First-principles data

At the PBEsol level, MoRh (P4/mmm, tetragonal) shows a transverse sound velocity v$_t$ of the polycrystalline aggregate of 3.720 km s⁻¹ and a Θ$_D$ (elastic) of 508.5 K.